We ran PBE+D3(BJ) on Hf4S5SeTe2 (space group P3m1, trigonal) (2 GPa) and found that its average DOS within approximately ±0.4 eV of the Fermi level is 0.437 states/eV per atom.
When Li4ScNbN4 (space group P2/m, monoclinic) is calculated with DFT-PBEsol, the calculated energy band gap is 0.90 eV.
When ordered SnS1.5Se0.5 (space group Imm2, orthorhombic) (uniaxially strained by +1.2% along [100]) is calculated with DFT-r2SCAN, the largest Sn–ligand distance in the first coordination shell is 2.704 Å and the average lateral strain is -0.267 %.
When MgCd5Se3Te3 (space group P3m1, trigonal) is calculated with DFT-PBEsol, the harmonic mean of the directional hole effective masses is 0.179 m_e.
We ran DFT (LDA) on rhombohedral barium titanium oxide (-1.5% [0001] uniaxial strain, lateral dimensions fixed) and found that its calculated energy band gap is 2.41 eV. When unstrained BaTiO3 (P4mm) is measured, the band gap is 3.4 eV.
When MgZnTe2 (space group R3m) is calculated with BLYP, the calculated energy band gap is 1.07 eV.
We ran MACE-MPA-0 (machine-learned potential) on CsCl-type ruthenium aluminide ((001) plane strained biaxially by +2%, remaining dimensions unchanged) (remark: without LO-TO splitting) and found that its highest phonon wavenumber at q = 0 (without LO–TO splitting) is 262 cm-1.
When Hf2MoCN2 (space group P-3m1, trigonal) is calculated with DFT-PBE, the average DOS within approximately ±0.2 eV of the Fermi level is 0.395 states/eV per atom.